learned potential, on a structure that it relaxed and DFT didn't gives spinel Co₂GeO₄(1 0 0) surface an adsorption energy of COOH by a learned potential, on a structure that it relaxed and DFT didn't of -0.80 eV, an adsorption energy of HCOO by a learned potential, on a structure that it relaxed and DFT didn't of -1.30 eV and an adsorption energy of COOH less that of HCOO by a learned potential, on a structure that it relaxed and DFT didn't of 0.51 eV.
learned potential, on a structure that it relaxed and DFT didn't gives the (001) surface of MnFe4Si3 [Amm2] (slab: large) an adsorption energy of COOH by a learned potential, on a structure that it relaxed and DFT didn't of -0.83 eV, an adsorption energy of HCOO by a learned potential, on a structure that it relaxed and DFT didn't of -1.68 eV and an adsorption energy of COOH less that of HCOO by a learned potential, on a structure that it relaxed and DFT didn't of 0.851 eV.